| crystal | space group | system | functional | remark | result | lab value |
|---|---|---|---|---|---|---|
| MnAu6Ag2 | C2/m | -1.2% biaxial strain in the (100) plane | PBEsol | - | theoretical band gap 0.0 eV | - |
| Hf3CrMn2Si6 | Immm | - | PBE | - | magnetization M 0.0 μB/atom | - |
| YFe2GeP | I4mm | under uniaxial strain of +2.4% in the [110] direction | PBEsol | - | electronic density of states near the Fermi level (within about 0.2 eV) 0.551 states/eV per atom; ΔE vs. the undeformed cell 6.526 meV/atom; axial stress under uniaxial loading (tensile positive) 6.122 GPa | - |
| Cr6AlP | Pm-3 | - | HSEsol | - | bulk modulus B 287 GPa | - |
| ScInO3 | P2/m | - | GAM | - | ΔH_f -2.0 eV per atom | - |
| Ta2RhNi8 | C2/m | - | r²SCAN | - | volume 12 Å³/atom | - |
| WTe2 | P63/mmc | - | LDA | doubtful: it includes the strain energy of another functional's geometry | ΔH_f 0.0 eV per atom | WTe2 (Pmn21): formation enthalpy = -38 kJ/mol (single crystal, 298.15 K, fluorine combustion calorimetry) |
| HfTiNbSn | P4mm | (001)-plane biaxial strain: -0.8% | PBEsol | - | theoretical band gap 0.0 eV | - |
| LaTlSeTe | P-6m2 | - | HSE06 | - | elastic constant C33 52.00 GPa; elastic constant C44 16.68 GPa; Poisson's ratio ν_H in the Hill approximation 0.280; longitudinal sound speed in the polycrystalline material 2.913 km s⁻¹; polycrystalline transverse sound velocity 1.609 km s⁻¹; Debye characteristic temperature from elastic data 162.9 K | - |
| C26H18Se2 | P-1 | P = 0.5 GPa | HSE06+D3(BJ) | - | lowest optical-branch frequency at the BZ center (negative for an imaginary mode) 32.85 cm^-1 | - |
| Sn2Ge5Te7 | R-3m | +2% strain along [0001], no Poisson relaxation | PET-OMAD-S (machine-learned potential) | - | ΔE vs. the undeformed cell 2.431 meV/atom; axial stress under uniaxial loading (tensile positive) 1.417 GPa | - |
| NaAuCl4 | P21/c | - | PBEsol | - | m_e* 0.74 m_e | - |
| N3I | Cmc21 | P = 4 GPa | r2SCAN+D3(BJ) | - | volume 17 Å³/atom | - |
| Zr3PtNiAgAl3 | P-62c | - | r²SCAN | - | electronic density of states near the Fermi level (within about 0.4 eV) 0.521 states/eV per atom; energy difference ΔE with respect to the P-6 ordered configuration 7.491 meV/atom | - |
| Ag2MnSiSe4 | I-4 | - | PBEsol | - | largest atomic spin magnetic moment 4.006 μB | - |
| MnS2 | P63mc | spins up-up-down-down | r2SCAN+rVV10 | - | largest atomic spin magnetic moment 3.167 μB; energy relative to the solution from a ferromagnetic initial guess 0.975 meV per Mn atom | MnS2 (Pa-3): ordered moment = 5 μB (for Mn, 4.2 K) |
| HfPtO4 | Cmmm | - | MS-B86bl | - | theoretical direct gap E_g,dir 0.728 eV | - |
| InGaF6 | R-3 | - | r²SCAN | - | elastic constant C33 105.7 GPa; elastic constant C44 56.58 GPa; Poisson's ratio ν_H in the Hill approximation 0.128; longitudinal sound speed in the polycrystalline material 4.040 km s⁻¹; polycrystalline transverse sound velocity 2.638 km s⁻¹; Debye characteristic temperature from elastic data 366.9 K | - |
| HOF | P212121 | - | HSE06+D3 | - | theoretical band gap 6.4 eV | - |
| Li2PtBr6 | Fm-3m | - | SevenNet-0+D3(BJ) (machine-learned potential) | - | volume 27 Å³/atom | - |
| Zr3Sn2S3Se7 | P3m1 | - | r2SCAN+rVV10 | - | ΔH_f -1.2 eV per atom | - |
| Y4IrTe3 | Cmmm | Cmmm order | PET-OMAD-S (machine-learned potential) | - | volume 27 Å³/atom | - |
| AlGa3O6 | R3 | +3% biaxial strain in the (0001) plane | PBEsol | - | directionally averaged hole effective mass (harmonic mean) 1.618 m_e; ΔE vs. the undeformed cell 23.80 meV/atom; average of the two in-plane principal stresses (tension taken as positive) 13.30 GPa | - |
| Co6PtNi2 | P-3m1 | - | PET-OMat-S (machine-learned potential) | - | elastic constant C44 83.87 GPa; Poisson's ratio ν_H in the Hill approximation 0.262; longitudinal sound speed in the polycrystalline material 5.434 km s⁻¹; polycrystalline transverse sound velocity 3.087 km s⁻¹; Debye characteristic temperature from elastic data 451.5 K | - |